According to r²SCAN + T-matrix and Boltzmann transport, Mo_Si in 4H-silicon carbide (4H, Si(k) site, charge state +1, 1 unpaired electron, free-carrier scattering neglected, directionally averaged) (remark: this method missed its lab check on dopants that give free carriers; the defect's scattering is probably a little low; leaves out scattering by the defect's spin or reorientation; rough, as its electronic state depends on the k-points) has a number density of defects degrading the 300 K lattice thermal conductivity by 10% of 1.5e+18 per cm³ and a number density of defects degrading the 300 K lattice thermal conductivity by 50% of 4.2e+19 per cm³.
At the PBEsol (partly with r²SCAN force constants) + T-matrix and Boltzmann transport level, Pt_Ga in ZnInGaO4 (indium gallium zinc oxide) (R3m) (ordered structure, neutral charge state, 2S = 1, orientationally averaged) (remark: the same calculation in r2SCAN missed its lab check; leaves out scattering by the defect's spin or reorientation; the real, disordered material conducts heat much less well) shows a number density of defects degrading the 300 K lattice thermal conductivity by 10% of 1.1e+19 per cm³ and a number density of defects degrading the 300 K lattice thermal conductivity by 50% of 2.5e+20 per cm³.
According to PBEsol (partly with r²SCAN force constants) + T-matrix and Boltzmann transport, P_O in rutile stannic oxide (P42/mnm) (charge state +3, off-site P (interstitial–vacancy-like), free-carrier scattering neglected, directionally averaged) (remark: the same calculation in r2SCAN missed its lab check on dopants that give free carriers; the defect's scattering is probably a little low) has a number density of defects degrading the 300 K lattice thermal conductivity by 10% of 5.5e+18 per cm³ and a number density of defects degrading the 300 K lattice thermal conductivity by 50% of 7.3e+19 per cm³.
According to r²SCAN + T-matrix and Boltzmann transport, C on N's site in wurtzite InN (P63mc) (neutral, 1 unpaired electron, averaged over directions) (remark: this method missed its lab check; leaves out scattering by the defect's spin or reorientation; rough, as its electronic state depends on the k-points; sensitive to a small gap between the defect's levels) has a number density of defects degrading the 300 K lattice thermal conductivity by 10% of 7.3e+18 per cm³ and a number density of defects degrading the 300 K lattice thermal conductivity by 50% of 9e+19 per cm³.
According to r²SCAN + T-matrix and Boltzmann transport, C on O's site in wurtzite ZnO (P63mc) (charge +4, C relaxed off the site, like an interstitial beside a vacancy, no free-carrier scattering, averaged over directions) (remark: this method missed its lab check on dopants that give free carriers; the defect's scattering is probably a little low; rough, as an atom is too loosely held to be harmonic) has a number density of defects degrading the 300 K lattice thermal conductivity by 10% of 1.8e+18 per cm³ and a number density of defects degrading the 300 K lattice thermal conductivity by 50% of 2.8e+19 per cm³.
At the r²SCAN + T-matrix and Boltzmann transport level, Cu_i in B1 magnesia (+2 charge state with 1 unpaired e⁻, excluding scattering by free carriers) (remark: this method missed its lab check on dopants that give free carriers; the defect's scattering is probably a little low; leaves out scattering by the defect's spin or reorientation; may not be converged in the phonon mesh) shows a number density of defects degrading the 300 K lattice thermal conductivity by 10% of 9.2e+18 per cm³ and a number density of defects degrading the 300 K lattice thermal conductivity by 50% of 1.3e+20 per cm³.
According to PBEsol (partly with r²SCAN force constants) + T-matrix and Boltzmann transport, P on Be's site in wurtzite BeO (P63mc) (charge +1, no free-carrier scattering, averaged over directions) (remark: the same calculation in r2SCAN missed its lab check on dopants that give free carriers; the defect's scattering is probably a little low; from a small supercell, whose images affect the defect strongly; rough, as an atom is too loosely held to be harmonic) has a number density of defects degrading the 300 K lattice thermal conductivity by 10% of 3.5e+18 per cm³ and a number density of defects degrading the 300 K lattice thermal conductivity by 50% of 4.3e+19 per cm³.
According to r²SCAN + T-matrix and Boltzmann transport, B_O in cubic indium(III) oxide (relaxed off-site B, interstitial–vacancy-like configuration, defect charge +5, excluding scattering by free electrons and holes) (remark: this method missed its lab check on dopants that give free carriers; the defect's scattering is probably a little low) has a number density of defects degrading the 300 K lattice thermal conductivity by 10% of 1.4e+19 per cm³ and a number density of defects degrading the 300 K lattice thermal conductivity by 50% of 2.4e+20 per cm³.
According to PBEsol (partly with r²SCAN force constants) + T-matrix and Boltzmann transport, V_Se in zincblende zinc(II) selenide (F-43m) (charge state +2, free-carrier scattering neglected) (remark: the same calculation in r2SCAN missed its lab check on dopants that give free carriers; the defect's scattering is probably a little low; a lower structure may have been missed; this charge state may not be the stable one) has a number density of defects degrading the 300 K lattice thermal conductivity by 10% of 7.5e+18 per cm³ and a number density of defects degrading the 300 K lattice thermal conductivity by 50% of 1.1e+20 per cm³.
At the PBEsol (partly with r²SCAN force constants) + T-matrix and Boltzmann transport level, Ta_Al in cubic aluminum antimonide (uncharged, 2 unpaired e⁻) (remark: the same calculation in r2SCAN missed its lab check; leaves out scattering by the defect's spin or reorientation) shows a number density of defects degrading the 300 K lattice thermal conductivity by 10% of 3.2e+18 per cm³ and a number density of defects degrading the 300 K lattice thermal conductivity by 50% of 6.3e+19 per cm³.
According to HSE06 (partly with r²SCAN force constants) + T-matrix and Boltzmann transport, W_Si in diamond cubic silicon (-1 charge state with 1 unpaired e⁻, excluding scattering by free carriers) (remark: the same calculation in r2SCAN missed its lab check on dopants that give free carriers; leaves out scattering by the defect's spin or reorientation; from a small supercell, whose images affect the defect strongly; the force constants are rough) has a number density of defects degrading the 300 K lattice thermal conductivity by 10% of 1.5e+18 per cm³ and a number density of defects degrading the 300 K lattice thermal conductivity by 50% of 3.5e+19 per cm³.
At the HSE06 (partly with r²SCAN force constants) + T-matrix and Boltzmann transport level, O_Ge in zincblende Ge0.5Si0.5 (F-43m) (q=-1, 1 unpaired electron, O off its site, interstitial-plus-vacancy-like, ordered cell, phonon–free-carrier scattering off) (remark: the same calculation in r2SCAN missed its lab check on dopants that give free carriers; leaves out scattering by the defect's spin or reorientation; from a small supercell, whose images affect the defect strongly; the real, disordered material conducts heat much less well) shows a number density of defects degrading the 300 K lattice thermal conductivity by 10% of 1.4e+18 per cm³ and a number density of defects degrading the 300 K lattice thermal conductivity by 50% of 2.1e+19 per cm³.
At the PBEsol (partly with r²SCAN force constants) + T-matrix and Boltzmann transport level, Ti_B in zincblende boron arsenide (Q = -1 e, N_unpaired = 2, Ti shifted off the lattice site (quasi-interstitial with adjacent vacancy), free-carrier scattering omitted) (remark: the same calculation in r2SCAN missed its lab check on dopants that give free carriers; leaves out scattering by the defect's spin or reorientation; from a small supercell, whose images affect the defect strongly; sensitive to a small gap between the defect's levels) shows a number density of defects degrading the 300 K lattice thermal conductivity by 10% of 2.3e+17 per cm³ and a number density of defects degrading the 300 K lattice thermal conductivity by 50% of 2.4e+18 per cm³.
At the HSE06 (partly with r²SCAN force constants) + T-matrix and Boltzmann transport level, a substitutional vanadium impurity at the aluminum site in α-aluminum oxide (R-3c) (zero charge, 2 unpaired e⁻, directional avg.) (remark: the same calculation in r2SCAN missed its lab check; leaves out scattering by the defect's spin or reorientation) shows a number density of defects degrading the 300 K lattice thermal conductivity by 10% of 1.4e+20 per cm³.
According to r²SCAN + T-matrix and Boltzmann transport, Ru_Al in wurtzite aluminum nitride (P63mc) (charge state -2, 3 unpaired electrons, free-carrier scattering neglected, directionally averaged) (remark: this method missed its lab check on dopants that give free carriers; the defect's scattering is probably a little low; leaves out scattering by the defect's spin or reorientation) has a number density of defects degrading the 300 K lattice thermal conductivity by 10% of 2.2e+18 per cm³ and a number density of defects degrading the 300 K lattice thermal conductivity by 50% of 3.4e+19 per cm³.
At the r²SCAN + T-matrix and Boltzmann transport level, Si_Zn in ZnTe (zinc telluride) (F-43m) (neutral, Si relaxed off-center, resembling a vacancy-interstitial pair) (remark: this method missed its lab check) shows a number density of defects degrading the 300 K lattice thermal conductivity by 10% of 1e+19 per cm³ and a number density of defects degrading the 300 K lattice thermal conductivity by 50% of 1.4e+20 per cm³.